Relaxed structures from a DFT study of Mn on Si's site at the 30° Shockley partial in Si (Fd-3m)

They can include metastable forms and reference structures, such as a clean host or a free molecule. Learned potentials proposed many of the starting structures, and made any amorphous part.

The defect in the dipole's cell (MnSi575, net moment 3 μB), relaxed in r2SCAN:
576
Lattice="20.5541 -18.8822 0.9265 19.5229 18.8822 -0.7957 0 0 15.3992" pbc="T T T"
Si 11.992 9.036 -0.316
Si 27.58 9.795 -0.251
Si 25.396 6.66 -0.157
Si 25.369 9.009 -0.176
Si 14.23 9.821 -0.199
Si 14.254 12.191 -0.178
Si 16.549 3.534 -0.078
Si 16.499 5.891 -0.146
Si 23.183 5.878 -0.111
Si 18.726 6.669 -0.116
Si 18.706 9.026 -0.134
Si 20.931 9.805 -0.128
Si 20.939 12.162 -0.103
Si 23.16 12.945 -0.129
Si 16.499 12.958 -0.114
Si 23.193 15.301 -0.065
Si 21.035 2.741 -0.027
Si 23.253 3.527 -0.038
Si 16.555 15.318 -0.042
Si 18.799 16.108 -0.018
Si 12.377 -0.414 0.14
Si 18.912 -0.396 0.086
Si 14.548 0.389 0.07
Si 21.117 0.387 0.07
Si 12.421 -2.783 0.265
Si 25.76 -2.74 0.259
Si 28.089 -6.653 0.406
Si 10.289 -6.043 0.433
Si 10.283 -3.733 0.434
Si 30.321 -5.822 0.508
Si 30.321 -3.426 0.451
Si 8.054 -6.749 0.562
Si 5.878 -2.78 0.672
Si 32.579 -2.663 0.831
Si 5.952 -0.397 0.848
Si 3.787 0.407 0.938
Si 39.548 -0.406 1.065
Si 37.357 0.402 1.116
Si 4.066 2.762 1.159
Si 6.334 3.529 1.241
Si 32.782 -0.298 1.289
Si 33.246 3.616 1.331
Si 6.379 5.895 1.317
Si 31.046 3.003 1.445
Si 33.166 5.95 1.451
Si 8.627 6.651 1.518
Si 28.748 6.647 1.636
Si 28.709 9.002 1.644
Si 10.875 9.849 1.58
Si 9.185 -0.63 1.716
Si 10.949 2.693 1.68
Si 13.136 5.882 1.682
Si 15.355 9.037 1.738
Si 13.172 3.518 1.764
Si 19.845 5.881 1.818
Si 26.53 5.883 1.756
Si 15.366 6.673 1.762
Si 22.064 6.66 1.81
Si 22.04 9.013 1.793
Si 17.588 9.813 1.787
Si 24.258 9.791 1.756
Si 24.256 12.141 1.777
Si 17.605 12.173 1.813
Si 19.836 12.953 1.83
Si 17.68 2.744 1.869
Si 24.401 2.743 1.888
Si 19.899 3.526 1.878
Si 26.629 3.536 1.862
Si 19.885 15.311 1.9
Si 22.112 16.105 1.883
Si 15.594 -0.401 2.043
Si 22.27 -0.398 1.984
Si 28.827 -0.332 1.975
Si 11.244 0.365 2.036
Si 17.798 0.391 2.008
Si 24.477 0.388 1.952
Si 17.964 -16.111 2.085
Si 20.192 -15.318 2.072
Si 20.245 -12.961 2.143
Si 20.178 -3.533 2.115
Si 15.723 -2.756 2.128
Si 22.395 -2.752 2.123
Si 22.475 -12.177 2.163
Si 15.845 -12.147 2.183
Si 15.831 -9.803 2.218
Si 22.491 -9.817 2.194
Si 18.045 -9.021 2.186
Si 24.723 -9.036 2.243
Si 18.018 -6.67 2.176
Si 24.712 -6.672 2.224
Si 13.57 -5.912 2.239
Si 20.234 -5.888 2.169
Si 13.526 -3.558 2.191
Si 26.908 -3.51 2.226
Si 11.391 -9.078 2.341
Si 26.944 -5.878 2.303
Si 9.169 -2.891 2.326
Si 29.132 -2.669 2.309
Si 30.843 0.778 2.265
Si 29.201 -9.847 2.403
Si 11.376 -6.738 2.366
Si 31.447 -6.648 2.465
Si 6.946 -5.969 2.501
Si 6.963 -3.628 2.546
Si 33.691 -5.879 2.658
Si 33.729 -3.506 2.733
Si 7.256 0.362 2.696
Si 36.005 -2.763 2.814
Si 2.715 -0.408 2.857
Si 0.525 0.399 2.908
Si 36.275 -0.409 3.032
Si 34.11 0.406 3.127
Si 7.479 2.704 3.149
Si 34.184 2.779 3.287
Si 32.017 6.662 3.392
Mn 29.903 3.324 3.455
Si 9.748 3.434 3.536
Si 29.848 5.746 3.504
Si 9.754 5.827 3.477
Si 11.992 9.036 3.533
Si 11.988 6.654 3.579
Si 14.228 9.826 3.649
Si 27.592 9.784 3.58
Si 14.317 2.736 3.73
Si 16.494 5.887 3.703
Si 23.188 5.878 3.732
Si 18.721 6.666 3.733
Si 25.402 6.661 3.681
Si 18.706 9.024 3.713
Si 25.374 9.011 3.668
Si 20.931 9.806 3.719
Si 14.247 12.199 3.67
Si 20.945 12.163 3.743
Si 23.168 12.946 3.716
Si 16.492 12.962 3.74
Si 21.031 2.74 3.809
Si 16.542 3.528 3.772
Si 23.243 3.524 3.792
Si 16.542 15.322 3.815
Si 23.215 15.305 3.778
Si 18.784 16.109 3.837
Si 18.951 -0.398 3.924
Si 25.485 -0.43 3.929
Si 21.156 0.386 3.907
Si 27.643 0.375 3.873
Si 27.636 2.731 3.869
Si 21.278 -16.115 3.989
Si 16.876 -15.308 4.036
Si 23.521 -15.322 4.017
Si 19.052 -2.753 4.029
Si 12.224 -0.432 4.046
Si 14.436 0.385 3.95
Si 16.92 -12.953 4.099
Si 23.579 -12.962 4.091
Si 19.14 -12.172 4.077
Si 19.146 -9.816 4.109
Si 21.369 -9.036 4.115
Si 14.687 -6.696 4.15
Si 21.346 -6.681 4.103
Si 16.898 -5.9 4.102
Si 23.571 -5.905 4.134
Si 23.514 -3.553 4.071
Si 16.844 -3.545 4.052
Si 12.414 -2.779 4.121
Si 25.732 -2.766 4.116
Si 25.821 -12.186 4.159
Si 12.501 -9.876 4.227
Si 25.845 -9.818 4.182
Si 14.706 -9.05 4.154
Si 28.084 -9.035 4.3
Si 28.091 -6.654 4.254
Si 10.246 -5.926 4.287
Si 10.225 -3.563 4.297
Si 30.338 -3.44 4.291
Si 8.051 -6.747 4.404
Si 30.327 -5.831 4.352
Si 5.919 -2.799 4.511
Si 6.132 -0.435 4.634
Si 32.61 -2.701 4.656
Si 3.925 0.389 4.742
Si 30.874 0.71 4.753
Si 32.932 -0.354 5.01
Si 39.486 -0.405 4.951
Si 37.292 0.402 5.014
Si 4.086 2.754 4.997
Si 6.349 3.519 5.074
Si 33.078 3.639 5.213
Si 6.388 5.888 5.158
Si 33.14 5.965 5.309
Si 8.633 6.649 5.363
Si 28.736 6.616 5.437
Si 10.875 9.849 5.431
Si 10.923 2.679 5.544
Si 30.874 2.908 5.54
Si 13.127 5.872 5.535
Si 28.704 8.978 5.474
Si 13.158 3.503 5.618
Si 26.508 5.886 5.606
Si 15.36 6.667 5.61
Si 15.353 9.032 5.584
Si 22.039 9.013 5.639
Si 17.588 9.808 5.634
Si 24.256 9.789 5.601
Si 24.251 12.138 5.629
Si 28.957 -0.347 5.707
Si 17.683 2.745 5.713
Si 24.305 2.733 5.749
Si 19.9 3.527 5.723
Si 26.487 3.539 5.714
Si 19.845 5.881 5.663
Si 22.063 6.66 5.653
Si 17.608 12.168 5.658
Si 19.84 12.952 5.675
Si 19.892 15.31 5.741
Si 22.122 16.105 5.721
Si 15.628 -0.404 5.848
Si 17.823 0.392 5.829
Si 17.952 -16.112 5.942
Si 20.183 -15.317 5.927
Si 22.232 -0.409 5.868
Si 24.425 0.381 5.852
Si 20.239 -12.959 5.996
Si 15.83 -12.152 6.04
Si 22.469 -12.173 6.016
Si 22.489 -9.814 6.045
Si 18.038 -9.027 6.038
Si 18.011 -6.675 6.031
Si 20.227 -5.894 6.022
Si 13.53 -3.565 6.037
Si 20.169 -3.541 5.968
Si 15.727 -2.759 5.969
Si 22.384 -2.76 5.977
Si 11.088 0.346 5.986
Si 15.823 -9.807 6.072
Si 24.723 -9.033 6.095
Si 24.715 -6.669 6.074
Si 13.572 -5.921 6.079
Si 26.917 -3.507 6.074
Si 29.155 -2.678 6.143
Si 11.387 -9.095 6.156
Si 11.377 -6.754 6.162
Si 26.95 -5.875 6.152
Si 29.203 -9.849 6.251
Si 31.443 -6.648 6.318
Si 6.94 -5.972 6.349
Si 9.143 -2.88 6.301
Si 6.945 -3.633 6.421
Si 33.686 -5.881 6.515
Si 33.723 -3.509 6.595
Si 7.092 0.391 6.648
Si 35.988 -2.756 6.674
Si 2.776 -0.407 6.652
Si 0.583 0.398 6.715
Si 36.135 -0.391 6.921
Si 9.141 -0.627 6.957
Si 33.922 0.433 7.025
Si 7.452 2.722 7.017
Si 34.128 2.793 7.127
Si 9.748 5.832 7.33
Si 32.025 6.714 7.262
Si 9.735 3.442 7.391
Si 29.818 5.919 7.391
Si 11.985 6.654 7.43
Si 11.992 9.035 7.382
Si 27.58 9.784 7.407
Si 29.803 3.571 7.486
Si 25.386 6.665 7.53
Si 25.365 9.012 7.517
Si 14.231 9.819 7.497
Si 14.255 12.188 7.515
Si 14.33 2.737 7.577
Si 27.626 2.759 7.615
Si 16.549 3.535 7.619
Si 16.498 5.893 7.552
Si 23.172 5.879 7.582
Si 18.725 6.669 7.581
Si 18.706 9.026 7.564
Si 20.931 9.805 7.568
Si 20.939 12.162 7.594
Si 23.16 12.944 7.567
Si 16.499 12.957 7.583
Si 23.193 15.301 7.632
Si 25.62 -0.399 7.749
Si 27.83 0.416 7.656
Si 21 2.738 7.672
Si 23.201 3.527 7.659
Si 16.556 15.317 7.654
Si 18.8 16.107 7.68
Si 21.291 -16.115 7.829
Si 12.378 -0.416 7.838
Si 18.906 -0.4 7.788
Si 14.549 0.388 7.769
Si 21.109 0.384 7.773
Si 16.844 -15.313 7.875
Si 23.532 -15.325 7.856
Si 23.585 -12.965 7.934
Si 19.133 -12.174 7.929
Si 16.836 -3.54 7.905
Si 23.527 -3.538 7.919
Si 19.043 -2.753 7.882
Si 16.91 -12.958 7.951
Si 25.827 -12.194 8.003
Si 19.145 -9.817 7.959
Si 25.847 -9.824 8.03
Si 14.705 -9.036 8.008
Si 21.37 -9.034 7.966
Si 14.68 -6.687 8.004
Si 21.353 -6.676 7.952
Si 16.89 -5.894 7.954
Si 23.579 -5.895 7.983
Si 12.42 -2.785 7.962
Si 25.752 -2.748 7.961
Si 12.492 -9.823 8.086
Si 28.085 -9.039 8.149
Si 28.088 -6.658 8.106
Si 10.289 -6.048 8.124
Si 10.283 -3.737 8.129
Si 30.327 -3.437 8.15
Si 8.055 -6.758 8.239
Si 30.322 -5.83 8.206
Si 5.878 -2.78 8.366
Si 32.597 -2.708 8.528
Si 5.952 -0.398 8.545
Si 3.788 0.406 8.636
Si 39.545 -0.406 8.758
Si 37.352 0.4 8.806
Si 4.072 2.761 8.853
Si 6.338 3.528 8.938
Si 32.815 -0.368 8.974
Si 6.381 5.894 9.016
Si 33.112 3.614 9.11
Si 33.134 5.951 9.166
Si 8.629 6.649 9.217
Si 28.692 6.73 9.31
Si 28.684 9.062 9.329
Si 10.876 9.846 9.28
Si 9.185 -0.631 9.413
Si 10.951 2.693 9.38
Si 30.912 2.87 9.388
Si 13.136 5.883 9.382
Si 26.501 5.898 9.45
Si 15.355 9.038 9.438
Si 13.174 3.518 9.464
Si 26.528 3.546 9.536
Si 19.841 5.882 9.517
Si 15.366 6.674 9.462
Si 22.06 6.663 9.507
Si 22.038 9.016 9.49
Si 17.59 9.812 9.486
Si 24.256 9.795 9.452
Si 24.255 12.143 9.474
Si 17.605 12.172 9.512
Si 19.837 12.952 9.529
Si 17.672 2.746 9.572
Si 24.334 2.744 9.579
Si 19.886 3.528 9.584
Si 19.886 15.309 9.598
Si 22.114 16.103 9.581
Si 15.593 -0.4 9.744
Si 22.266 -0.402 9.688
Si 28.821 -0.378 9.657
Si 11.244 0.365 9.735
Si 17.797 0.392 9.71
Si 24.469 0.39 9.657
Si 17.956 -16.113 9.771
Si 20.187 -15.319 9.762
Si 20.243 -12.962 9.841
Si 20.175 -3.536 9.815
Si 15.723 -2.754 9.828
Si 22.392 -2.754 9.823
Si 15.824 -12.156 9.893
Si 22.473 -12.179 9.862
Si 15.823 -9.808 9.921
Si 22.488 -9.82 9.893
Si 18.039 -9.026 9.887
Si 24.72 -9.04 9.943
Si 18.014 -6.673 9.876
Si 24.708 -6.678 9.924
Si 13.569 -5.907 9.938
Si 20.231 -5.89 9.869
Si 13.525 -3.554 9.89
Si 26.899 -3.527 9.926
Si 11.386 -9.066 10.04
Si 26.939 -5.889 10.004
Si 9.17 -2.892 10.021
Si 29.122 -2.703 10.007
Si 30.885 0.606 9.966
Si 29.202 -9.849 10.103
Si 11.374 -6.729 10.065
Si 31.449 -6.653 10.165
Si 6.947 -5.972 10.186
Si 6.963 -3.631 10.237
Si 33.698 -5.898 10.361
Si 33.744 -3.534 10.434
Si 7.256 0.359 10.395
Si 36.012 -2.77 10.514
Si 2.715 -0.41 10.554
Si 0.524 0.397 10.603
Si 36.289 -0.415 10.73
Si 34.125 0.389 10.819
Si 7.479 2.702 10.848
Si 34.21 2.769 10.976
Si 32.031 6.722 11.11
Si 9.748 3.433 11.236
Si 29.787 3.729 11.239
Si 9.754 5.826 11.177
Si 29.79 6.034 11.235
Si 11.992 9.036 11.235
Si 11.988 6.653 11.28
Si 27.577 9.818 11.28
Si 14.317 2.738 11.433
Si 27.654 2.772 11.447
Si 16.494 5.889 11.405
Si 23.18 5.883 11.432
Si 18.722 6.667 11.435
Si 25.391 6.674 11.383
Si 18.707 9.025 11.415
Si 25.367 9.024 11.369
Si 14.229 9.824 11.353
Si 20.933 9.805 11.42
Si 14.249 12.195 11.378
Si 20.946 12.163 11.444
Si 23.17 12.945 11.417
Si 16.494 12.958 11.441
Si 21.022 2.743 11.517
Si 16.542 3.53 11.477
Si 23.228 3.53 11.501
Si 16.546 15.317 11.516
Si 23.216 15.303 11.478
Si 18.788 16.105 11.538
Si 18.953 -0.395 11.625
Si 25.522 -0.397 11.627
Si 21.157 0.39 11.61
Si 27.695 0.405 11.557
Si 21.287 -16.117 11.675
Si 16.893 -15.311 11.725
Si 23.527 -15.323 11.709
Si 19.054 -2.749 11.73
Si 12.223 -0.429 11.746
Si 14.436 0.387 11.651
Si 16.924 -12.955 11.796
Si 23.581 -12.964 11.788
Si 19.143 -12.17 11.775
Si 19.149 -9.814 11.807
Si 21.372 -9.032 11.815
Si 21.351 -6.676 11.802
Si 16.903 -5.891 11.802
Si 23.576 -5.897 11.833
Si 16.847 -3.539 11.752
Si 23.523 -3.54 11.77
Si 12.414 -2.775 11.82
Si 25.742 -2.744 11.813
Si 25.822 -12.187 11.858
Si 12.51 -9.831 11.934
Si 25.846 -9.819 11.881
Si 14.715 -9.027 11.856
Si 14.693 -6.679 11.851
Si 28.085 -9.037 12
Si 28.092 -6.657 11.954
Si 10.244 -5.918 11.988
Si 10.224 -3.557 11.996
Si 30.343 -3.446 11.992
Si 8.043 -6.723 12.103
Si 30.33 -5.835 12.052
Si 5.922 -2.806 12.21
Si 6.132 -0.44 12.333
Si 32.628 -2.725 12.354
Si 3.924 0.386 12.44
Si 30.935 0.608 12.416
Si 32.99 -0.396 12.721
Si 39.493 -0.409 12.651
Si 37.301 0.398 12.713
Si 4.084 2.752 12.695
Si 6.347 3.518 12.773
Si 33.148 3.621 12.917
Si 6.388 5.887 12.858
Si 30.949 2.867 13.027
Si 33.15 5.956 13.005
Si 8.633 6.648 13.063
Si 10.874 9.85 13.132
Si 10.921 2.68 13.246
Si 13.126 5.872 13.236
Si 28.695 6.739 13.191
Si 28.687 9.068 13.196
Si 13.156 3.503 13.32
Si 26.504 5.901 13.304
Si 15.36 6.666 13.313
Si 15.354 9.031 13.288
Si 22.04 9.013 13.343
Si 17.589 9.808 13.336
Si 24.257 9.791 13.308
Si 24.251 12.14 13.333
Si 28.989 -0.352 13.407
Si 17.688 2.748 13.419
Si 24.349 2.748 13.432
Si 19.907 3.529 13.434
Si 26.548 3.549 13.375
Si 19.847 5.883 13.367
Si 22.066 6.661 13.36
Si 17.61 12.168 13.36
Si 19.841 12.951 13.377
Si 19.894 15.309 13.443
Si 22.124 16.104 13.423
Si 15.629 -0.399 13.548
Si 17.825 0.395 13.529
Si 24.444 0.394 13.548
Si 17.992 -16.117 13.618
Si 20.209 -15.317 13.613
Si 22.248 -0.4 13.565
Si 20.247 -12.959 13.691
Si 15.836 -12.151 13.735
Si 22.474 -12.172 13.713
Si 22.491 -9.812 13.743
Si 18.043 -9.023 13.737
Si 18.015 -6.67 13.73
Si 20.232 -5.889 13.721
Si 13.533 -3.556 13.738
Si 20.175 -3.534 13.667
Si 15.73 -2.753 13.669
Si 22.391 -2.752 13.676
Si 11.087 0.347 13.687
Si 15.828 -9.803 13.77
Si 24.724 -9.031 13.794
Si 24.716 -6.668 13.772
Si 13.576 -5.908 13.78
Si 26.95 -5.875 13.849
Si 26.917 -3.508 13.769
Si 29.151 -2.684 13.839
Si 11.391 -9.068 13.866
Si 11.38 -6.732 13.867
Si 29.203 -9.849 13.952
Si 31.444 -6.646 14.021
Si 9.143 -2.879 14.004
Si 6.94 -5.972 14.06
Si 6.944 -3.633 14.127
Si 33.686 -5.879 14.225
Si 33.721 -3.504 14.309
Si 7.09 0.389 14.348
Si 35.992 -2.759 14.375
Si 2.777 -0.408 14.354
Si 0.584 0.398 14.417
Si 36.154 -0.397 14.63
Si 9.14 -0.626 14.66
Si 33.949 0.431 14.734
Si 7.448 2.721 14.718
Si 34.243 2.782 14.782
Si 29.854 3.575 14.979
Si 9.746 5.832 15.031
Si 32.04 6.715 14.954
Si 9.731 3.442 15.092
Si 29.833 5.923 15.056
Si 11.984 6.654 15.13
Si 14.33 2.737 15.277
Si 27.685 2.772 15.289
Si 25.641 -0.39 15.444
Si 27.855 0.428 15.35
Si 21.292 -16.116 15.531
Si 16.922 -15.311 15.554
Si 23.533 -15.325 15.557
Si 16.929 -12.955 15.642
Si 23.585 -12.965 15.634
Si 19.146 -12.169 15.624
Si 16.84 -3.536 15.604
Si 23.534 -3.532 15.618
Si 19.047 -2.749 15.58
Si 25.827 -12.192 15.703
Si 19.153 -9.812 15.657
Si 25.848 -9.822 15.729
Si 14.712 -9.031 15.705
Si 21.376 -9.028 15.665
Si 14.684 -6.682 15.702
Si 21.358 -6.671 15.652
Si 16.894 -5.89 15.653
Si 23.584 -5.889 15.682
Si 12.5 -9.822 15.784
Si 28.085 -9.036 15.849
